Computed values

Crystal	Space group	Case	Method	Remark	Result
trigonal Bi2Sb4Te9	P3m1	point defect V_Sb (q = 0) (site 4 of 4), 45-site supercell, all Δμ = 0 relative to the elemental phases	PET-MAD-S 1.6+D3(BJ) (machine-learned potential)	-	E_form 1.65 eV
monoclinic silver gallium telluride	P2_1/c	(010) surface, 8.2 Å thick	HSE06	-	electron affinity χ 3.67 eV
tetragonal ordered LaIn0.5Ga0.5	P4/mmm	(110) surface, 10.7 Å thick	r2SCAN	-	electronic DOS in a window of about ±0.2 eV centered on the Fermi energy 0.834 states/eV per atom
tetragonal Al3Fe2Ru	P4/mmm	(110) surface, 6.2 Å thick	r2SCAN	doubtful: it includes the strain energy of another functional's geometry	surface energy σ 1.88 J/m^2
hexagonal Al3TiHf2	P6_3/mmc	-	PBEsol	-	bulk modulus K 120 GPa
tetragonal AlCu2Ni	P4/mmm	point defect In_Al, 1/8 substitution	HISS	-	electronic DOS in a window of about ±0.4 eV centered on the Fermi energy 0.307 states/eV per atom
monoclinic ordered Ba0.5Ca0.5Mn2Bi2	Pm	-	PBEsol	not the ground state	mixing energy relative to CaMn2Bi2 and BaMn2Bi2 in the P21/m structure 10.56 meV per atom; Poisson's ratio νH in the Hill approximation 0.274; polycrystalline P-wave velocity 3.045 km s⁻¹; vt (polycrystal) 1.699 km s⁻¹; Debye temperature from elastic constants 192.1 K
tetragonal AlZn5Ag4	P4/mmm	-	AM05	-	electronic DOS in a window of about ±0.2 eV centered on the Fermi energy 0.268 states/eV per atom